{"compound": "non-crystalline HfO2 with 6.7 surface OH groups per square nanometer", "system": "reaction HfCl4 → HfCl3* + Cl* at a full inhibitor layer of isopropanol (bound by iPrOH + OH* → C3H7O* + H2O; 5.0 per nm²), 1.19 nm² supercell, gas pressure 10 Pa", "method": "transition-state theory on ωB97M-V//r2SCAN+rVV10", "remark": "not checked against measurements; from a constrained structure, not a true saddle; includes a rearrangement of the surface; one patch of a glass that a learned potential made; other bonds change too; the product can fall back, so it assumes a further step that takes 1 s; with estimated vibrations", "log10 of the net rate per site in s⁻¹, ignoring competing reactions (150 °C)": -8.0, "log10 of the net rate per site in s⁻¹, ignoring competing reactions (250 °C)": -7.0, "log10 of the net rate per site in s⁻¹, ignoring competing reactions (350 °C)": -7.7}